## CrTa2Ti (No. 123)
DFT (r2SCAN) results
average QTAIM atomic volume of Ti: 11.7 Å³
average QTAIM atomic volume of Ta: 19.7 Å³
average QTAIM atomic volume of Cr: 13.5 Å³

## Mg2CuZn3 (R-3m)
DFT (r2SCAN) results
electric field gradient (EFG) Vzz at magnesium nuclei: 0.09 ×10²¹ V/m²
asymmetry parameter η of the Mg EFG tensor: 0.00
absolute value of the nuclear quadrupole coupling constant of magnesium: 0.433 MHz
highest NQR transition frequency for Mg: 0.130 MHz
electric field gradient (EFG) Vzz at copper nuclei: -1.59 ×10²¹ V/m²
asymmetry parameter η of the Cu EFG tensor: 0.00

## La3Os (No. 62)
DFT (r2SCAN) results
La 5d contribution to N(EF) in states per eV per La atom: 1.04
La 4f contribution to N(EF) in states per eV per La atom: 0.096
Os 5d contribution to N(EF) in states per eV per Os atom: 0.41

## magnesium pyrovanadate (No. 2)
GW (G0W0 from r²SCAN) results
calculated E_gap: 5.01 eV

## CdF4Na (No. 14)
DFT (r2SCAN) results
magnetization M: 0.17 Bohr magnetons per atom

## LaRuGeO (P4/nmm)
r²SCAN+rVV10 results
E_form: -1.85 eV atom⁻¹

## Mo8TaW3 (No. 65)
DFT (r2SCAN) results
Ta 5d contribution to N(EF) in states per eV per Ta atom: 0.37
W 5d contribution to N(EF) in states per eV per W atom: 0.35
Mo 4d contribution to N(EF) in states per eV per Mo atom: 0.41

## C14H4N2O8Zn2 (No. 136)
hybrid DFT (HSE06) results
calculated min. direct gap: 4.06 eV
calculated Eg (with SOC): 4.01 eV